Within r2SCAN meta-GGA, Al2SnY (P4/mmm) is found to have an Y 4d partial density of states at the Fermi level per eV per Y atom of 0.52, an Al 3p partial density of states at the Fermi level per eV per Al atom of 0.32, a Sn 5s partial density of states at the Fermi level per eV per Sn atom of 0.11 and a Sn 5p partial density of states at the Fermi level per eV per Sn atom of 0.31.

Ga2Li3 (R-3m) was studied in r2SCAN meta-GGA, where its Ga 4s partial density of states at the Fermi level per eV per Ga atom equals 0.031 and its Ga 4p partial density of states at the Fermi level per eV per Ga atom equals 0.35.

Within r2SCAN meta-GGA, AsGa3La2Pt4 (P-4m2) is found to have an As 4p partial density of states at the Fermi level per eV per As atom of 0.18.

ordered Mg0.5Zn1.5Pt (P6/mmm) was studied in r2SCAN meta-GGA, where its Pt 5d partial density of states at the Fermi level per eV per Pt atom equals 0.22 and its Zn 3d partial density of states at the Fermi level per eV per Zn atom equals 0.012.

Within r2SCAN meta-GGA, Nd2Co15Ga2 (R-3m) is found to have a Nd 5d partial density of states at the Fermi level per eV per Nd atom of 0.36, a Co 3d partial density of states at the Fermi level per eV per Co atom of 0.65, a Ga 4s partial density of states at the Fermi level per eV per Ga atom of 0.039 and a Ga 4p partial density of states at the Fermi level per eV per Ga atom of 0.27.

Within r2SCAN meta-GGA, Mo13Ti2 (P-1) is found to have a Ti 3d partial density of states at the Fermi level per eV per Ti atom of 0.54 and a Mo 4d partial density of states at the Fermi level per eV per Mo atom of 0.40.

ordered YNi2Ge0.5Si1.5 (P-4m2) was studied in r2SCAN meta-GGA, where its Y 4d partial density of states at the Fermi level per eV per Y atom equals 0.60, its Ni 3d partial density of states at the Fermi level per eV per Ni atom equals 0.50, its Ge 4s partial density of states at the Fermi level per eV per Ge atom equals 0.019, its Ge 4p partial density of states at the Fermi level per eV per Ge atom equals 0.20 and its Si 3p partial density of states at the Fermi level per eV per Si atom equals 0.34.

Within r2SCAN meta-GGA, Au3Ba2Sn6 (P-62m) is found to have a Ba 5d partial density of states at the Fermi level per eV per Ba atom of 0.35, an Au 5d partial density of states at the Fermi level per eV per Au atom of 0.087, a Sn 5s partial density of states at the Fermi level per eV per Sn atom of 0.075 and a Sn 5p partial density of states at the Fermi level per eV per Sn atom of 0.32.

Br3F6K2 (C2/c) was studied in r2SCAN meta-GGA, where its Br 4p partial density of states at the Fermi level per eV per Br atom equals 0.55 and its F 2p partial density of states at the Fermi level per eV per F atom equals 0.052.

TaZn6Zr (P4/mmm) was studied in r2SCAN meta-GGA, where its Zr 4d partial density of states at the Fermi level per eV per Zr atom equals 1.47, its Ta 5d partial density of states at the Fermi level per eV per Ta atom equals 1.18 and its Zn 3d partial density of states at the Fermi level per eV per Zn atom equals 0.015.

Within r2SCAN meta-GGA, CrSb2Sc6 (P-62m) is found to have a Sc 3d partial density of states at the Fermi level per eV per Sc atom of 0.34, a Cr 3d partial density of states at the Fermi level per eV per Cr atom of 0.11, a Sb 5s partial density of states at the Fermi level per eV per Sb atom of 0.003 and a Sb 5p partial density of states at the Fermi level per eV per Sb atom of 0.027.

As3Te4Y8Zn (R-3m) was studied in r2SCAN+rVV10, where its Y 4d partial density of states at the Fermi level per eV per Y atom equals 0.35, its Zn 3d partial density of states at the Fermi level per eV per Zn atom equals 0.005, its As 4s partial density of states at the Fermi level per eV per As atom equals 0.002, its As 4p partial density of states at the Fermi level per eV per As atom equals 0.037, its Te 5s partial density of states at the Fermi level per eV per Te atom equals 0.002 and its Te 5p partial density of states at the Fermi level per eV per Te atom equals 0.052.

Within r2SCAN meta-GGA, Ca2RhGe2 (C2/m) is found to have a Ca 3d partial density of states at the Fermi level per eV per Ca atom of 0.26, a Rh 4d partial density of states at the Fermi level per eV per Rh atom of 0.45, a Ge 4s partial density of states at the Fermi level per eV per Ge atom of 0.019 and a Ge 4p partial density of states at the Fermi level per eV per Ge atom of 0.36.

Within r2SCAN meta-GGA, Ti2Ni2In (P4/mbm) is found to have a Ti 3d partial density of states at the Fermi level per eV per Ti atom of 0.72, a Ni 3d partial density of states at the Fermi level per eV per Ni atom of 0.31, an In 5s partial density of states at the Fermi level per eV per In atom of 0.017 and an In 5p partial density of states at the Fermi level per eV per In atom of 0.23.

AlIn2Zr6 (P-62m) was studied in r2SCAN meta-GGA, where its Zr 4d partial density of states at the Fermi level per eV per Zr atom equals 1.16, its In 5s partial density of states at the Fermi level per eV per In atom equals 0.025, its In 5p partial density of states at the Fermi level per eV per In atom equals 0.24 and its Al 3p partial density of states at the Fermi level per eV per Al atom equals 0.47.

Within r2SCAN meta-GGA, B2Ni3Pt4 (C2/m) is found to have a Ni 3d partial density of states at the Fermi level per eV per Ni atom of 0.59, a Pt 5d partial density of states at the Fermi level per eV per Pt atom of 0.50 and a B 2p partial density of states at the Fermi level per eV per B atom of 0.14.

Within r2SCAN meta-GGA, AsHf4Ni (I422) is found to have a Hf 5d partial density of states at the Fermi level per eV per Hf atom of 1.21, a Ni 3d partial density of states at the Fermi level per eV per Ni atom of 0.56, an As 4s partial density of states at the Fermi level per eV per As atom of 0.006 and an As 4p partial density of states at the Fermi level per eV per As atom of 0.14.

Ca2Si3Zn5 (P4mm) was studied in r2SCAN meta-GGA, where its Ca 3d partial density of states at the Fermi level per eV per Ca atom equals 0.24, its Zn 3d partial density of states at the Fermi level per eV per Zn atom equals 0.010 and its Si 3p partial density of states at the Fermi level per eV per Si atom equals 0.29.

Within r2SCAN meta-GGA, IrLaP (P2_13) is found to have a La 5d partial density of states at the Fermi level per eV per La atom of 0.52, a La 4f partial density of states at the Fermi level per eV per La atom of 0.064, an Ir 5d partial density of states at the Fermi level per eV per Ir atom of 0.37 and a P 3p partial density of states at the Fermi level per eV per P atom of 0.18.

Within r2SCAN meta-GGA, B2La2Rh5Sn (P4/mbm) is found to have a La 5d partial density of states at the Fermi level per eV per La atom of 0.17, a La 4f partial density of states at the Fermi level per eV per La atom of 0.022, a Rh 4d partial density of states at the Fermi level per eV per Rh atom of 0.37, a Sn 5s partial density of states at the Fermi level per eV per Sn atom of 0.056, a Sn 5p partial density of states at the Fermi level per eV per Sn atom of 0.22 and a B 2p partial density of states at the Fermi level per eV per B atom of 0.16.

Nb6OsPt (Pm-3) was studied in r2SCAN meta-GGA, where its Nb 4d partial density of states at the Fermi level per eV per Nb atom equals 0.60, its Os 5d partial density of states at the Fermi level per eV per Os atom equals 0.20 and its Pt 5d partial density of states at the Fermi level per eV per Pt atom equals 0.43.

Within r2SCAN meta-GGA, Sr2TaPt7P3 (I-4m2) is found to have a Sr 4d partial density of states at the Fermi level per eV per Sr atom of 0.24, a Ta 5d partial density of states at the Fermi level per eV per Ta atom of 1.06, a Pt 5d partial density of states at the Fermi level per eV per Pt atom of 0.37 and a P 3p partial density of states at the Fermi level per eV per P atom of 0.33.

Within r2SCAN meta-GGA, Sr2Mg6RhIr (Fm-3m) is found to have a Sr 4d partial density of states at the Fermi level per eV per Sr atom of 0.87, a Rh 4d partial density of states at the Fermi level per eV per Rh atom of 0.14 and an Ir 5d partial density of states at the Fermi level per eV per Ir atom of 0.11.

Within r2SCAN meta-GGA, CrMn2V3 (P4/mmm) is found to have a V 3d partial density of states at the Fermi level per eV per V atom of 0.37, a Cr 3d partial density of states at the Fermi level per eV per Cr atom of 0.21 and a Mn 3d partial density of states at the Fermi level per eV per Mn atom of 0.25.